DFT results

formula & space group & case & method & remark & result \\
\hline
AlGaTe$_3$ & Cmc2$_1$ & - & SCAN+rVV10 & - & harmonic average of the effective mass of holes over crystal directions 0.516 m0 \\
Cd$_2$MgS$_3$ & P3m1 & +3.6% biaxial strain in the (0001) plane, other dimensions held & GLLB-SC & - & harmonic average of the effective mass of holes over crystal directions 0.506 m0 \\
HgAsAlSeTe3 & P1 & - & mBEEF & doubtful & harmonic average of the effective mass of holes over crystal directions 1.254 m0 \\
In$_3$GaAlN$_5$ & R3m & - & r²SCAN & - & harmonic average of the effective mass of holes over crystal directions 0.237 m0 \\
Au$_2$K$_6$SSe$_3$ & R3 & - & r²SCAN & doubtful & harmonic average of the effective mass of holes over crystal directions 2.666 m0 \\
LiMgP & P6$_3$mc & - & r²SCAN & - & harmonic average of the effective mass of holes over crystal directions 0.527 m0 \\
Al$_8$AsP$_7$ & P3m1 & - & LDA & - & harmonic average of the effective mass of holes over crystal directions 0.402 m0 \\
SrCaCdTeO6 & Cm & - & r2SCAN+D3(BJ)-ATM & - & harmonic average of the effective mass of holes over crystal directions 1.415 m0 \\
Al5P3As2 & Imm2 & - & GGA-PBEsol & - & harmonic average of the effective mass of holes over crystal directions 0.329 m0; G$_{VRH}$ 43.21 GPa; polycrystalline Young's modulus (Hill) 110.0 GPa; isotropic Poisson ratio (VRH) 0.273; H$_V$ (empirical estimate) 6.525 GPa \\
Cu$_2$S$_2$SiTe$_2$Zn & C2 & - & GGA-PBEsol & - & harmonic average of the effective mass of holes over crystal directions 0.314 m0; G$_{VRH}$ 30.70 GPa; polycrystalline Young's modulus (Hill) 80.70 GPa; isotropic Poisson ratio (VRH) 0.314; isotropic aggregate V$_P$ 4.649 km/s \\
BeSeTe$_2$Zn$_2$ & P6$_3$mc & - & LDA & - & harmonic average of the effective mass of holes over crystal directions 0.266 m0 \\
Li$_2$N$_9$Na & C2/m & - & r²SCAN & doubtful & harmonic average of the effective mass of holes over crystal directions 2.050 m0 \\